Calculated properties

At the r2SCAN+rVV10 level, SiH2(NEt2)2 adsorbed on α-cristobalite SiO2(101) with 2.4 OSiMe3 and 2.4 OH per nm² (intact molecule, surface coverage 0.61 nm^-2) (remark: one of several forms of this termination) shows a shortest nonbonded distance from adsorbate H to surface H of 2.01 Å.
According to r2SCAN+rVV10, Mo(NtBu)2(NMe2)2 adsorbed on TiN(111), with a full layer of NH in the places of the next N (intact molecule, surface coverage 0.68 nm^-2) (remark: an idealized termination) has a shortest nonbonded distance from adsorbate H to surface H of 2.04 Å.
At the r2SCAN+rVV10 level, Ti(NMe2)4 adsorbed on β-Si3N4(0001) with 6.0 F and 6.0 NH per nm² (intact molecule, surface coverage 0.67 nm^-2) shows a shortest nonbonded distance from adsorbate H to surface H of 2.08 Å and a largest change in Ti-N bond length on adsorption of 0.021 Å.
At the r2SCAN+rVV10 level, MeSH adsorbed on diamond(100)-(2×1), with one H on each dimer atom (intact molecule, surface coverage 0.99 nm^-2) shows a shortest nonbonded distance from adsorbate H to surface H of 2.26 Å, a largest change in C-H bond length on adsorption of 0.002 Å, a largest change in S-H bond length on adsorption of 0.002 Å and a largest change in S-C bond length on adsorption of 0.001 Å.
At the r2SCAN+rVV10 level, SiH(NMe2)3 adsorbed on 4H-SiC(0001), with one OH on each top Si atom (intact molecule, surface coverage 1.02 nm^-2) (remark: an idealized termination) shows a shortest nonbonded distance from adsorbate H to surface H of 2.09 Å, a largest change in Si-N bond length on adsorption of 0.015 Å and a largest change in C-N bond length on adsorption of 0.011 Å.
At the r2SCAN+rVV10 level, HCl adsorbed on Si(110), with one H on each top Si atom (coverage 0.80 per nm², intact) shows a shortest nonbonded distance from adsorbate H to surface H of 1.86 Å and a largest change in Cl-H bond length on adsorption of 0.009 Å.
According to r2SCAN+rVV10, Hf(NEt2)4 adsorbed on hydroxylated α-Al2O3(0001), with 15.3 bridging OH per nm² (coverage 0.73 per nm², intact) has a shortest nonbonded distance from adsorbate H to surface H of 1.96 Å, a largest change in Hf-N bond length on adsorption of 0.029 Å, a largest change in C-N bond length on adsorption of 0.013 Å and a largest change in C-H bond length on adsorption of -0.011 Å.
According to r2SCAN+rVV10, SiH2(NHtBu)2 adsorbed on Si0.5Ge0.5(100)-(2×1), with one H on each dimer atom (intact molecule, surface coverage 0.41 nm^-2) (remark: one random arrangement of the alloy) has a shortest nonbonded distance from adsorbate H to surface H of 2.11 Å.